Simulation summary

Formula & Space group & System & Functional & Remark & Arrhenius activation energy at 300 °C of the net-transport (not tracer) diffusivity of Re (along b) [eV] & Log10 of the net-transport (not tracer) diffusivity of Re in cm²/s at 100 °C (along b) & Log10 of the net-transport (not tracer) diffusivity of Re in cm²/s at 300 °C (along b) & Log10 of the net-transport (not tracer) diffusivity of Re in cm²/s at 400 °C (along b) \\
\hline
Al₆Re & Cmcm & Re-rich by 0.2 at.% & PBEsol + transition-state theory with r2SCAN vibrations & the same calculation in r2SCAN missed its lab check on diffusion in compounds; a lower path may exist & 2.47 & -35.8 & -24.1 & -20.9 \\